* tetragonal SrTiO$_3$(001) with TiO$_2$ termination, initially bare, after uptake of 5.0 HBr/nm², surface area of 1.21 nm² per cell: r2SCAN+rVV10 (remark: a rebuilt layer, which a real surface needn't reach; from a provisional projection) mean ICOHP for Br-Ti pairs where the added Br binds to 1 Ti -3.55 eV, avg. Br-Ti bond order from ICOBI, added Br on 1 Ti 0.75
* HBr-adsorbed anatase TiO$_2$(001) (0.8 HBr/nm², initially bare), surface area of 1.28 nm² per cell: r2SCAN+rVV10 (remark: a rebuilt layer, which a real surface needn't reach; from a provisional projection; the starting surface has a lower form) mean ICOHP for Br-Ti pairs where the added Br binds to 2 Ti -2.42 eV, avg. Br-Ti bond order from ICOBI, added Br on 2 Ti 0.48